Lu$_{2}$O$_{3}$ (space group R$\bar{3}$c) / PBE / E$_{form}$ -3.5 eV atom⁻¹; vs measured: Lu2O3 (Ia-3): formation enthalpy = -452.8 kcal/mol (298 K, combustion calorimetry)
Tb$_{2}$Au$_{3}$Tl$_{11}$ (space group P4/mmm) / r2SCAN / E$_{form}$ -0.3 eV atom⁻¹
CaPtSn (space group Pnma) / PBE / E$_{form}$ -0.9 eV atom⁻¹
Li$_{2}$CrF$_{4}$ (space group I$\bar{4}$) / r2SCAN+U / E$_{form}$ -2.8 eV atom⁻¹
CeNi$_{3}$Cu$_{2}$ (space group P6/mmm) / r2SCAN / E$_{form}$ -0.2 eV atom⁻¹
PCl$_{5}$ (space group C2/m) / r2SCAN+D4 / E$_{form}$ -0.8 eV atom⁻¹; vs measured: PCl5 (P4/n): formation enthalpy = -106 kcal/mol (relative to white phosphorus)
KBi2Br7 (space group P-1) / HSEsol / E$_{form}$ -1.0 eV atom⁻¹
Fe$_{2}$Co (space group Cmmm) / r2SCAN / E$_{form}$ -0.2 eV atom⁻¹
RbBiSnSe$_{3}$ (space group R3m) / r2SCAN+rVV10 / E$_{form}$ -0.7 eV atom⁻¹
Ti$_{3}$Nb$_{6}$Se (space group Cmcm) / r2SCAN+rVV10 / E$_{form}$ -0.2 eV atom⁻¹
Sr$_{2}$Cd$_{3}$I$_{10}$ (space group C2/m) / HSE06+D3 / E$_{form}$ -1.2 eV atom⁻¹
CoB$_{2}$O$_{4}$ (space group P2$_{1}$/c) / r2SCAN+U / E$_{form}$ -2.2 eV atom⁻¹
CuTaS$_{3}$ (space group Pnma) / r2SCAN / E$_{form}$ -0.9 eV atom⁻¹
CaMnSi2 (space group Cmcm) / r2SCAN / E$_{form}$ -0.4 eV atom⁻¹
Li3VO4 (space group P63mc) / r2SCAN / E$_{form}$ -2.5 eV atom⁻¹
Mg3Ag4Zn (space group I4/mmm) / r2SCAN / E$_{form}$ -0.2 eV atom⁻¹
PdBe$_{2}$ (space group Fddd) / r2SCAN / E$_{form}$ -0.4 eV atom⁻¹
Zn$_{2}$FeOCl$_{5}$ (space group Pmm2) / r2SCAN+U+rVV10 / E$_{form}$ -1.3 eV atom⁻¹
K2Si2O5 (space group I213) / r2SCAN / E$_{form}$ -2.7 eV atom⁻¹; vs measured: K2Si2O5 (phase not stated): formation enthalpy = -2.889 eV/atom (298 K)
Mn$_{3}$Ni$_{2}$Ga (space group Pmmm) / r2SCAN / E$_{form}$ -0.2 eV atom⁻¹
TlLuMg3S5 (space group P2/m) / r2SCAN+rVV10 / E$_{form}$ -1.7 eV atom⁻¹
ZnInON (space group Pmn21) / r2SCAN / E$_{form}$ -0.8 eV atom⁻¹
K$_{2}$P$_{2}$S$_{6}$ (space group Immm) / r2SCAN+rVV10 / E$_{form}$ -0.8 eV atom⁻¹
MnTiO$_{3}$-II / r2SCAN+rVV10 / E$_{form}$ -2.8 eV atom⁻¹; vs measured: MnTiO3 (R-3): formation enthalpy = -1355.6 kJ/mol (298 K)